PET-OMat-S (machine-learned potential) run on bismuth antimonide (F-43m) finished: structural energy difference relative to the P2/m form = 253.2 meV atom⁻¹
RPBE run on Ta1 W1 (Cmmm) (remark: doubtful: it includes the strain energy of another functional's geometry) finished: structural energy difference relative to the P2/m form = -9.75 meV atom⁻¹
DFT-r2SCAN run on cobalt monoaluminide (R-3m) (remark: doubtful: it includes the strain energy of another functional's geometry) finished: structural energy difference relative to the P2/m form = 193.0 meV atom⁻¹
DFT-PBEsol run on Al1 Ga1 N2 (I41/amd) finished: structural energy difference relative to the P2/m form = 1.05 meV atom⁻¹
PET-OMat-S (machine-learned potential) run on MnFe3 (P-6m2) finished: structural energy difference relative to the P2/m form = -12.46 meV atom⁻¹